Computed values

Task: estimate the r2SCAN ΔSCF on r2SCAN+rVV10 geometries result for a surface Ga atom (bonded to 3 O, and to N of the adsorbate; 0.1 Å below the adsorbate-free surface's top heavy atom) beside intact adsorbed pyridine on bare (010) face of beta-Ga2O3 (coverage 0.73 per nm²) (remark: its lab check passed, but had no case like this; the surface is metastable, as it has a lower form; its calibration, in a metal, may not carry over).
Answer: BE(Ga 2p3/2) relative to E_vac of the surface prior to adsorption (single-line experimental calibration) 1123.00 eV